First-principles data

With DFT-r2SCAN, we obtain for a (001) slab of IrPt (about 8 Å thick, with nickel in place of the outermost iridium) a density of states within about 0.2 eV of the Fermi energy of 1.465 states/eV per atom.
With r2SCAN+SOC, we obtain for the (110) face of tetragonal HfNb2Mo [P4/mmm] (d_slab = 4.6 Å) a density of states within about 0.2 eV of the Fermi energy of 1.218 states/eV per atom.
Calculations on the (010) surface of VMo2 [Cmcm] (6.5 Å film) with r2SCAN+D3(BJ) (remark: doubtful: the k-mesh, or the interpolation on it, may be too coarse) yield a density of states within about 0.2 eV of the Fermi energy of 1.053 states/eV per atom.
Calculations on the (100) face of tetragonal BaPt2As2 [I4/mmm] (d_slab = 6.7 Å) with r2SCAN+SOC (remark: doubtful) yield a density of states within about 0.2 eV of the Fermi energy of 0.490 states/eV per atom.
Calculations on a (0001) film of NiCu2Al2 (about 10 Å thick (on the ordered crystal's own axes), with In for the outermost Al) with DFT-PBEsol yield a density of states within about 0.2 eV of the Fermi energy of 0.622 states/eV per atom.
With DFT-HSE06, we obtain for the (0001) surface of V3N2 [R-3c] (7.1 Å film) a density of states within about 0.2 eV of the Fermi energy of 0.500 states/eV per atom.
Calculations on a (101) slab of Pt4Ag (~10 Å thick ({531} of the parent cubic lattice), outermost Pt replaced by Pd) with DFT-HSE06 yield a density of states within about 0.2 eV of the Fermi energy of 0.781 states/eV per atom.
With DFT-PBEsol, we obtain for the (11-20) face of rhombohedral Zr2GaC [R3m] (d_slab = 6.6 Å) a density of states within about 0.2 eV of the Fermi energy of 0.763 states/eV per atom.
With DFT-r2SCAN, we obtain for trigonal TaAlSi [P3212] a density of states within about 0.2 eV of the Fermi energy of 0.388 states/eV per atom.
Calculations on the (100) face of tetragonal SrMg2PtGe [I4mm] (d_slab = 8.8 Å) with DFT-PBEsol yield a density of states within about 0.2 eV of the Fermi energy of 0.559 states/eV per atom.
With MGGAC, we obtain for the (100) face of tetragonal MgAgCu2 [I-4m2] (d_slab = 7.7 Å) (remark: doubtful) a density of states within about 0.2 eV of the Fermi energy of 0.305 states/eV per atom.
With DFT-PBEsol, we obtain for the (010) face of orthorhombic TiMo [Pmmn] (d_slab = 14.1 Å) a density of states within about 0.2 eV of the Fermi energy of 1.175 states/eV per atom.
With DFT-PBEsol, we obtain for the (101) face of tetragonal CaLa4Au5 [P4/mmm] (d_slab = 10.8 Å) a density of states within about 0.2 eV of the Fermi energy of 0.896 states/eV per atom.
Calculations on the (11-20) face of rhombohedral MnFeNi2 [R3m] (d_slab = 6.1 Å) with DFT-PBEsol (remark: doubtful) yield a density of states within about 0.2 eV of the Fermi energy of 1.227 states/eV per atom, a near-EF spin polarization of -19.70 % and a maximum local spin moment of 3.371 μB.
Calculations on the (010) face of orthorhombic TiTaMo2 [Cmcm] (d_slab = 8.9 Å) with DFT-r2SCAN yield a density of states within about 0.2 eV of the Fermi energy of 1.039 states/eV per atom.
With BEEF-vdW, we obtain for the (111) face of cubic Fr2WBr6 [Fm-3m] (d_slab = 18.5 Å) a density of states within about 0.2 eV of the Fermi energy of 1.638 states/eV per atom.
With r2SCAN+SOC, we obtain for orthorhombic Mg2LaY2 [Cmcm] a density of states within about 0.2 eV of the Fermi energy of 1.165 states/eV per atom.
Calculations on the (10-10) surface of Ti6ZnAs2 [P-62m] (11.9 Å film) with DFT-r2SCAN yield a density of states within about 0.2 eV of the Fermi energy of 1.057 states/eV per atom.
With r2SCAN+SOC, we obtain for the (10-10) surface of HfNiGa [P-62m] (11.8 Å film) a density of states within about 0.2 eV of the Fermi energy of 0.525 states/eV per atom.
With AM05, we obtain for a (101) slab of Zr2Ge (about 10 Å thick, with iron in place of the outermost germanium) a density of states within about 0.2 eV of the Fermi energy of 0.943 states/eV per atom.
With DFT-r2SCAN, we obtain for the (110) face of tetragonal CoPt3 [P4/mmm] (d_slab = 5.8 Å) a density of states within about 0.2 eV of the Fermi energy of 1.049 states/eV per atom, a near-EF spin polarization of -32.34 % and a maximum local spin moment of 2.313 μB.
Calculations on the (100) surface of HfMn4As2 [P42/mnm] (10.4 Å film) with rVV10 (remark: doubtful) yield a density of states within about 0.2 eV of the Fermi energy of 0.850 states/eV per atom, a near-EF spin polarization of -10.18 % and a maximum local spin moment of 3.314 μB.
Calculations on monoclinic Ti3GaC [C2/m] with DFT-PBEsol yield a density of states within about 0.2 eV of the Fermi energy of 0.812 states/eV per atom, a GH of 95.24 GPa, an E_VRH of 235.2 GPa, a Poisson's ratio (Voigt–Reuss–Hill average) of 0.234, a polycrystalline longitudinal sound velocity of 7.140 km s⁻¹ and a polycrystalline shear wave velocity of 4.205 km s⁻¹.
Calculations on hexagonal IrRhZn4Si2 [P-6m2] with DFT (LDA) yield a density of states within about 0.2 eV of the Fermi energy of 0.180 states/eV per atom.
With DFT-PBEsol, we obtain for the (10-10) face of trigonal Cu4Zn3Al2 [P-3m1] (d_slab = 10.8 Å) a density of states within about 0.2 eV of the Fermi energy of 0.319 states/eV per atom.
With vdW-DF-cx, we obtain for the (11-20) surface of Hf3ZrC2N2 [R3m] (6.5 Å film) a density of states within about 0.2 eV of the Fermi energy of 0.506 states/eV per atom.
With rev-vdW-DF2, we obtain for a (110) film of MgYPt2 (about 7 Å thick, with In for the outermost Mg) a density of states within about 0.2 eV of the Fermi energy of 0.360 states/eV per atom.
With MGGAC, we obtain for the (10-10) face of NiAs-type AlP (d_slab = 15.5 Å) a density of states within about 0.2 eV of the Fermi energy of 0.102 states/eV per atom.
With BLYP, we obtain for the (11-20) face of hexagonal PdAg [P-6m2] (d_slab = 4.2 Å) a density of states within about 0.2 eV of the Fermi energy of 0.847 states/eV per atom.
Calculations on the (110) face of cubic ScHfRuCo [F-43m] (d_slab = 4.4 Å) with DFT-r2SCAN yield a density of states within about 0.2 eV of the Fermi energy of 0.672 states/eV per atom.
Calculations on the (0001) face of rhombohedral Fe4CoAl2 [R-3m] (d_slab = 5.8 Å) with DFT (LDA) yield a density of states within about 0.2 eV of the Fermi energy of 0.905 states/eV per atom, a near-EF spin polarization of -10.24 % and a maximum local spin moment of 2.453 μB.
Calculations on orthorhombic AgAl3 [Pmmn] with r2SCAN+rVV10 yield a density of states within about 0.2 eV of the Fermi energy of 0.280 states/eV per atom.